Computed values

Formula  System  Functional  Remark  Adsorption energy (negative if bound) [eV]
clean monoclinic ZrO2(-111) substrate after SiH2Cl2 adsorption  coverage 0.75 × 10¹⁴ cm⁻², molecular state  RPA+rSE@PBEsol//r²SCAN+rVV10  not checked against measurements; at best metastable, as a reacted form is lower in r2SCAN+rVV10  -1.41